Computed values

| compound | space group | theory | remark | softest optical mode frequency at q = 0 (negative if unstable) [1/cm] |
|---|---|---|---|---|
| rhombohedral BeSnAs2 | R3m | BLYP+D3(BJ) | doubtful | 63.34 |
| hexagonal CoZn | P63/mmc | PET-OMat-S (machine-learned potential) | - | 89.12 |
| monoclinic CoAuSb4 | P2/m | PBEsol | - | 76.15 |
| orthorhombic RbAlO2 | Pna21 | SevenNet-0 (machine-learned potential) | - | 35.05 |
| rhombohedral BiSbBr6 | R3 | optB88-vdW | - | 38.94 |
| EuGaAl2As | P3m1 | MACE-MPA-0 (machine-learned potential) | - | 73.59 |
| BaCuNiAs2 | I-4m2 | SevenNet-l3i5 (machine-learned potential) | - | -39.60 |
| WMoGeSi3 | Amm2 | PBE | - | 147.9 |